Simulation summary

| Compound | Space group | System | Functional | Remark | Result |
|---|---|---|---|---|---|
| wurtzite gallium nitride | No. 186 | complex formed by the N vacancy and substitutional Zn on the Ga site (VN–ZnGa), charge +1, spin 1/2, about Cs symmetry, nucleus: Ga with 3 N at 1.90 Å, with the most spin, mean of 2 alike | PBEsol on HSE06 geometries | this charge is never the stable one | CQ(⁶⁹Ga) 74.2 MHz; net spin within the atom's Voronoi cell 0.170 electrons |
| monoclinic gallium oxide | - | complex formed by substitutional S on the O site and substitutional S on the O site (SO–SO), charge +1, spin 1/2, on the O site with 3 Ga at a mean 1.91 Å and the O site with 3 Ga at a mean 1.91 Å, about Ci symmetry, nucleus: Ga with 5 O at 1.91 to 2.12 Å and 1 S at 2.31 Å, 2.31 Å from the atom with the most spin, mean of 2 alike | DFT-HSE06 | this charge is never the stable one | CQ(⁶⁹Ga) -12.6 MHz; ηQ 0.50; net spin within the atom's Voronoi cell -0.002 electrons; s-projected spin magnetization within the atom's PAW sphere -0.002 electrons; p contribution to the site's PAW-sphere spin magnetisation -0.002 electrons |